compound	symmetry	case	theory	remark	result
zinc blende AlN co-doped with 25% Be and 25% Sn on the cation sites	-	zero stress, one Al<sub>24</sub>Be<sub>12</sub>Sn<sub>12</sub>N<sub>48</sub> special quasirandom structure (SQS)	r2SCAN meta-GGA	not checked against measurements	energy relative to the wurtzite phase 29.6 meV per formula unit
a Ge dangling bond (backed by three Ge) near the interface of GeO2 on Ge(001)	-	1.5 Å into the Ge from interface 2, total charge 0, reaction: Ge• + H2O → Ge-OH + H	RPBE + transition-state theory with a kT/h prefactor	one path at one site in one model; more than one step, with one saddle converged; no saddle lies above both ends; not checked against measurements	log10 of the ZPE-corrected forward rate constant in s⁻¹ at 125 °C -7.1; log10 of the ZPE-corrected forward rate constant in s⁻¹ at 400 °C 1.3
(001)-oriented polar orthorhombic Hf<sub>0.5</sub>Zr<sub>0.5</sub>O<sub>2</sub> (space group Pca2_1) between short-circuited zirconium-terminated ZrB<sub>2</sub>(0001) electrodes	-	8 cation planes thick, ordered alloy, AlB2-type ZrB2 strained to fit the film, abrupt single-domain model, polarization counted from cubic fluorite, polarized from bottom to top, with one O moved from the film's outermost layer into the electrode at the bottom interface, one per 79 Å², neutral cell	PBEsol with a finer k-mesh on r2SCAN+rVV10 geometries	the same calculation in r2SCAN+rVV10 missed its lab check; the film became distorted at an interface	energy to transfer that O atom into the electrode 7.59 eV
cubic Y<sub>2</sub>O<sub>3</sub>	Ia-3	F-on-O substitution, N↑ − N↓ equivalent to 1 μB at q = 0 and 0 μB at q = -1, higher-lying local minimum at q = -1	r2SCAN meta-GGA	a lower electronic state was found; one charge would lose its carrier to a band; such barriers missed their lab check, and real ones can be far lower	classical barrier to electron trapping by the defect in charge state 0, from configuration-coordinate curves 0.23 eV; Marcus barrier height for electron trapping at the defect with charge 0 0.23 eV
InP	F-43m	ordered alloy formed by replacing 1 out of every 8 P atoms with Te, neutral In<sub>8</sub>P<sub>7</sub>Te supercell, space group F-43m, uniaxial tension along [111], all other stress components relaxed	r2SCAN meta-GGA	-	lateral strain normal to both the tensile axis and [1-10] at 15% elongation -2.8 %; lateral strain normal to both the tensile axis and [1-10] at 16.7% elongation -2.9 %; lateral strain normal to both the tensile axis and [1-10] at 17.5% elongation -2.9 %; lateral strain normal to both the tensile axis and [1-10] at 18.8% elongation -2.9 %; lateral strain normal to both the tensile axis and [1-10] at 20% elongation -2.7 %
H<sub>3</sub>PO<sub>4</sub> attack on a GeH(SiH<sub>3</sub>)<sub>2</sub>-OH cluster representing SiGe with Ge–O bond rupture in aqueous medium	-	microsolvated by 3 extra waters, 1 mol/L etchant, associative route	PBE0-D3(BJ)/SMD//B3LYP-D4	this method missed its lab check; no saddle was found, so a constrained structure stands in for it	free energy of the second transition state (Ge–O bond breaking) relative to the isolated reactants at 25 °C 13.9 kJ mol⁻¹
sapphire (Al<sub>2</sub>O<sub>3</sub>)	-	vacancy–Cl complex (V<sub>Al</sub>–Cl<sub>O</sub>), most stable geometry for each charge state	DD-r2SCAN	not checked against measurements	relaxation volume for q = -1, E<sub>F</sub> at the VBM 9.8 Å3; relaxation volume ΔV<sub>rel</sub> of the -1 charge state, Fermi energy at the conduction band edge 1.8 Å3
Be/Sn co-substituted GaN in the layered hexagonal phase, kept flat, with cation-site fractions of 4.17% and 4.17%, respectively	-	zero stress, one Ga<sub>44</sub>Be<sub>2</sub>Sn<sub>2</sub>N<sub>48</sub> special quasirandom structure (SQS)	r2SCAN meta-GGA	not checked against measurements	unit-cell parameter a 3.292 Å; unit-cell edge c 4.807 Å
uncovered (110) face of molybdenum	-	C atom (bonded to 3 H and C; one of 2 alike) of intact adsorbed iPrOH, surface coverage 0.89 nm⁻²	r2SCAN ΔSCF on r2SCAN+rVV10 geometries	not checked against measurements	initial-state part of the C 1s shift (relative to C bonded to 3 H and C in gaseous iPrOH, a mean over 2 such atoms, after adding the adsorbate-free surface's work function) 1.50 eV
bare wurtzite ZnO(10-10)	-	Cl atom (in BCl2; bonded to B) of reacted BCl3 (split into BCl2 (on O and Zn) and Cl (on Zn)), coverage 0.75 per nm²	HSE06 ΔSCF on r2SCAN+rVV10 geometries	not checked against measurements; other products may be lower	Cl 2p3/2 core-level shift (CLS) from the line of Cl bound to B in gas-phase BCl<sub>3</sub> -1.20 eV
the reaction Ru(PhEt)(chd)* → Ru(cyclo[CH2CHCHCHCHCH])(PhEt)* + H* on Ru(10-15) precovered with 5.9 CO per nm²	-	1.69 nm² cell, PhEt: ethylbenzene, chd: 1,3-cyclohexadiene	RPBE//rev-vdW-DF2	a bond is so stretched that an adsorbate may be little more than its pieces; an adsorbate's ring lies on the surface, and has nearly left its metal; the reactant is unbound in this method, so this means little	reaction barrier measured from the adsorbed reactant 0.67 eV
SiH<sub>3</sub>Cl/CO-covered δ-Ni<sub>2</sub>Si(100) (b < a < c, Ni-terminated, 5.7 CO/nm²)	-	in-plane cell area 1.05 nm²	r2SCAN+rVV10//rev-vdW-DF2	the same calculation in rev-vdW-DF2 missed its lab check on clean surfaces; the layer rearranges into a higher form than its reference, and a lower one may exist; it may split as it lands	adsorption energy E<sub>ads</sub> (negative = bound) -1.65 eV; weakening of adsorption relative to the clean surface (positive if weaker) 0.47 eV
monoclinic Hf<sub>0.25</sub>Zr<sub>0.75</sub>O<sub>2</sub>, space group P21/c, doped with magnesium (6.25% of cation sites) and containing 3.12% compensating oxygen vacancies	-	zero stress, one Zr<sub>23</sub>Hf<sub>7</sub>Mg<sub>2</sub>O<sub>62</sub> special quasirandom structure (SQS)	HSE06 on r2SCAN+rVV10 geometries	not checked against measurements	calculated electronic band gap (counting any defect levels) 5.15 eV
(0001) surface of β-Si<sub>3</sub>N<sub>4</sub> with OH and NH coverages of 6.0 and 6.0 nm⁻²	-	N atom (in C16H40N4Ta, which has no bond to the surface; bonded to C and Ta) of reacted Ta(NtBu)(NEt2)3 (turned into C16H40N4Ta (with H from the slab, with no bond to the surface)), surface coverage 0.67 nm⁻²	r2SCAN+rVV10	the surface is metastable, as it has a lower form; other products may be lower	bonded N–C distance 1.44 Å; bonded N–Ta distance 1.77 Å; Δz above the uppermost heavy atom of the adsorbate-free surface 5.3 Å
MgZnO<sub>2</sub> (Pmc21) with Si replacing 6.25% of the Mg atoms, i.e. 1.3×10²¹ Si atoms per cm³	-	atomically ordered alloy, neutral dopants on a regular lattice, r2SCAN cell of the dopant-free crystal, SOC off	LAK on r2SCAN geometries	not checked against measurements	Fermi level relative to the conduction band minimum of the undoped host at the same electron concentration with a jellium background 1.560 eV
zinc-blende GaSb	F-43m	Be on Ga's site next to interstitial H, in its lowest form at each charge	r2SCAN meta-GGA	not checked against measurements	relaxation volume ΔV<sub>rel</sub> of the 0 charge state -1.7 Å3; slope of the defect formation energy versus biaxial strain in the (001) plane (tensile positive) for charge state 0 6 meV/%; minimum ∂E<sub>form</sub>/∂ε over orientations, uniaxial tension along [110] with lateral relaxation, charge state 0 -4 meV/%; strain sensitivity of the defect formation energy under [110] uniaxial tensile stress, signed maximum over orientations (q = 0) 10 meV/%